At the r²SCAN level, cesium rubidium oxide (CsRbO$_2$) (space group C2/c) shows a formation energy per atom of -1.16 eV per atom.
According to TPSS, the Ti-Fe-Rh compound Ti$_3$FeRh$_2$ (space group P4/mmm) (remark: doubtful: it includes the strain energy of another functional's geometry) has a formation energy per atom of -0.63 eV per atom.
At the MACE-MPA-0 (machine-learned potential) level, the Y-Ti-Li compound Y$_2$TiLi$_6$ (space group P6/mmm) shows a formation energy per atom of 0.28 eV per atom.
According to BEEF-vdW, Sr3SiS (space group Pm-3m) has a formation energy per atom of -0.79 eV per atom.
At the PET-OMat-S (machine-learned potential) level, the Sc-Ir-Ga compound Sc$_5$Ir$_4$Ga (space group P4/mmm) shows a formation energy per atom of -0.94 eV per atom.
At the r²SCAN+D3(BJ) level, Ti$_3$Se$_2$Te$_4$ (space group P-3m1) shows a formation energy per atom of -0.97 eV per atom.
At the PET-OMat-S (machine-learned potential) level, cobalt platinum nickel silicide (Co$_2$PtNiSi$_2$) (space group P-4m2) shows a formation energy per atom of -0.43 eV per atom.
According to r²SCAN, the W-Pt-Co compound WPt$_2$Co (space group Cmcm) (remark: doubtful: it includes the strain energy of another functional's geometry) has a formation energy per atom of -0.13 eV per atom.
According to DFT-LDA, the Rh-Ni-Cu-Al compound RhNiCu$_3$Al$_5$ (space group P4mm) (remark: doubtful: it includes the strain energy of another functional's geometry) has a formation energy per atom of -0.49 eV per atom.
According to rSCAN, Ge3SeTe2 (space group P3m1) has a formation energy per atom of -0.07 eV per atom.
At the GGA-PBEsol level, gold aluminum tin selenide (AuAlSnSe$_4$) (space group I-4) shows a formation energy per atom of -0.40 eV per atom.
According to GGA-PBEsol, iron ruthenium germanide (Fe$_6$RuGe) (space group P4/mmm) has a formation energy per atom of 0.00 eV per atom.